{"compound": "amorphous Ga2O3", "system": "O atom (bonded to 3 Ga; 3.13 Å from the defect) at an O vacancy (charge 0; the missing O was bonded to 3 Ga; nearest metals Ga at 1.5 Å, Ga at 1.6 Å, Ga at 2.5 Å, Ga at 3.3 Å and Ga at 3.3 Å)", "method": "r²SCAN", "remark": "such values missed their lab check; a learned potential made the glass", "oxygen-17 quadrupolar coupling C_Q [MHz]": 4.97, "electric-field-gradient (EFG) asymmetry η": 0.42}
{"compound": "a-InGaZnO4 (low density, 5.53 g/cc)", "system": "O atom (bonded to 4 In; 3.26 Å from the defect) at an O vacancy (charge 0; the missing O was bonded to 4 In; nearest metals In at 2.0 Å, In at 2.1 Å, In at 2.5 Å, In at 2.5 Å and Ga at 3.5 Å)", "method": "HSE06 on r2SCAN geometries", "remark": "such values missed their lab check; a learned potential made the glass", "oxygen-17 quadrupolar coupling C_Q [MHz]": -2.72}
{"compound": "a-In-Zn-O (cation ratio In:Zn = 1:1)", "system": "O atom (bonded to 2 In and 2 Zn; 3.74 Å from the defect) at interstitial H (charge -1; as a hydroxyl; nearest metals In at 2.6 Å, In at 2.7 Å, In at 2.7 Å, Zn at 2.9 Å and Zn at 3.1 Å)", "method": "LAK on r2SCAN geometries", "remark": "such values missed their lab check; a learned potential made the glass; metals trap two of the electrons, and in HSE06 such forms are almost never as stable as charge +1; includes a lasting rearrangement of the glass", "oxygen-17 quadrupolar coupling C_Q [MHz]": 1.92}
{"compound": "amorphous oxide with a metal composition of In:Ga:Zn = 5:1:6", "system": "O atom (bonded to 1 Ga and 2 Zn at 1.82 to 1.95 Å), quenched structure 3, no defects", "method": "r2SCAN with semicore states", "remark": "such values missed their lab check; a learned potential made the glass", "oxygen-17 quadrupolar coupling C_Q [MHz]": 3.48}
{"compound": "amorphous In-Ga oxide (In:Ga = 3:1)", "system": "O atom (bonded to 1 In and 2 Ga; 3.07 Å from the defect) at interstitial H (charge -1; as a hydroxyl; nearest metals In at 2.7 Å, In at 2.7 Å, In at 2.7 Å, Ga at 2.8 Å and In at 3.2 Å)", "method": "r²SCAN", "remark": "such values missed their lab check; a learned potential made the glass; metals trap two of the electrons, and in HSE06 such forms are almost never as stable as charge +1; includes a lasting rearrangement of the glass", "oxygen-17 quadrupolar coupling C_Q [MHz]": 5.00, "electric-field-gradient (EFG) asymmetry η": 0.18}
{"compound": "amorphous In-Ga-Zn oxide (In:Ga:Zn = 1:3:2)", "system": "O atom (bonded to 1 Ga and 3 Zn; 2.77 Å from the defect) at an O vacancy holding two H (charge 0; as two H on metals; the missing O was bonded to 1 In, 1 Ga and 2 Zn; nearest metals Zn at 1.7 Å, Ga at 1.9 Å, Zn at 2.3 Å, In at 2.4 Å and Zn at 3.5 Å)", "method": "HSE06 on r2SCAN geometries", "remark": "such values missed their lab check; a learned potential made the glass", "oxygen-17 quadrupolar coupling C_Q [MHz]": 2.87}
{"compound": "amorphous In-Ga-Zn oxide (In:Ga:Zn = 1:3:6)", "system": "O atom (bonded to 2 Ga and 2 Zn; 3.24 Å from the defect) at interstitial H (charge -1; as a hydroxyl; nearest metals Zn at 2.5 Å, Zn at 2.5 Å, Zn at 2.6 Å, Zn at 2.8 Å and Zn at 3.0 Å)", "method": "HSE06 on r2SCAN geometries", "remark": "such values missed their lab check; a learned potential made the glass; it may ionize in a larger cell; metals trap two of the electrons, and in HSE06 such forms are almost never as stable as charge +1", "oxygen-17 quadrupolar coupling C_Q [MHz]": 4.33}
{"compound": "amorphous In-Ga-Zn oxide (In:Ga:Zn = 3:1:2)", "system": "O atom (bonded to 3 In and 1 Zn at 1.87 to 2.59 Å), defect-free, quenched sample 1", "method": "r2SCAN with semicore states", "remark": "such values missed their lab check; a learned potential made the glass", "oxygen-17 quadrupolar coupling C_Q [MHz]": 4.07}
{"compound": "a-Ga-Zn-O (cation ratio Ga:Zn = 2:1)", "system": "O atom (bonded to 3 Ga; 3.77 Å from the defect) at interstitial H (charge +1; as a hydroxyl; nearest metals Ga at 2.4 Å, Ga at 2.5 Å, Zn at 2.8 Å, Zn at 2.9 Å and Zn at 3.3 Å)", "method": "r²SCAN", "remark": "such values missed their lab check; a learned potential made the glass; includes a lasting rearrangement of the glass", "oxygen-17 quadrupolar coupling C_Q [MHz]": 6.15, "electric-field-gradient (EFG) asymmetry η": 0.28}
{"compound": "a-In-Zn-O (cation ratio In:Zn = 1:3)", "system": "O atom (bonded to 2 In and 2 Zn; 3.42 Å from the defect) at an O vacancy (charge +2; the missing O was bonded to 1 In and 3 Zn; nearest metals In at 2.1 Å, Zn at 2.3 Å, Zn at 2.7 Å, Zn at 3.1 Å and Zn at 3.2 Å)", "method": "LAK on r2SCAN geometries", "remark": "such values missed their lab check; a learned potential made the glass", "oxygen-17 quadrupolar coupling C_Q [MHz]": -1.54}
{"compound": "a-In-Zn-O (cation ratio In:Zn = 5:1)", "system": "O atom (bonded to 4 In; 2.89 Å from the defect) at interstitial H (charge +1; as a hydroxyl; nearest metals In at 2.5 Å, In at 2.6 Å, In at 2.7 Å, In at 2.9 Å and In at 3.0 Å)", "method": "LAK on r2SCAN geometries", "remark": "such values missed their lab check; a learned potential made the glass", "oxygen-17 quadrupolar coupling C_Q [MHz]": 2.98}
{"compound": "amorphous In2O3 (a-In2O3)", "system": "O atom (bonded to 3 In; 3.85 Å from the defect) at an O vacancy (charge 0; the missing O was bonded to 4 In; nearest metals In at 1.8 Å, In at 2.0 Å, In at 2.6 Å, In at 3.0 Å and In at 3.7 Å)", "method": "HSE06 on r2SCAN geometries", "remark": "such values missed their lab check; a learned potential made the glass; it may ionize in a larger cell", "oxygen-17 quadrupolar coupling C_Q [MHz]": 5.24}